Computed values

- AlZr₄N₃ (space group P6₃/mmc): DFT-PBEsol energy of formation -1.58 eV/atom
- Ba2SrPbTe4 (space group Pmma): r²SCAN+rVV10 energy of formation -1.67 eV/atom
- PtTe (space group P63/mmc): DFT-PBEsol energy of formation -0.21 eV/atom
- Ta5Ir3O (space group P63/mcm): DFT-r2SCAN energy of formation -0.93 eV/atom
- KCd2AlTe4 (space group Pmn21): DFT-r2SCAN energy of formation -0.69 eV/atom
- WTeSe (space group C2/m): HSE06+D3 energy of formation -0.36 eV/atom
- Zr₆ReOs₂ (space group I4/mmm): revTPSS energy of formation -0.25 eV/atom
- La₂Ti₂O₅S₂ (space group I4/mmm): DFT-r2SCAN energy of formation -3.19 eV/atom
- InGa₂Se₄ (space group Cc): r²SCAN+rVV10 energy of formation -0.65 eV/atom
- Cd6InSb4I3 (space group R3): DFT-r2SCAN energy of formation -0.32 eV/atom
- antiperovskite Co₃CuN: OFR2 energy of formation 0.00 eV/atom
- Li3PtGe2 (space group I41/amd): DFT-PBEsol energy of formation -0.57 eV/atom
- LiInCl₂ (space group I4/mcm): HSE06+D3 energy of formation -1.48 eV/atom
- 1T-RhTe2 (space group P-3m1): r²SCAN+rVV10 energy of formation -0.44 eV/atom
- Li₂HgSiTe₄ (space group I-42m): r²SCAN+rVV10 energy of formation -0.51 eV/atom
- RbInBr₂ (space group Pnma): r²SCAN+rVV10 energy of formation -1.35 eV/atom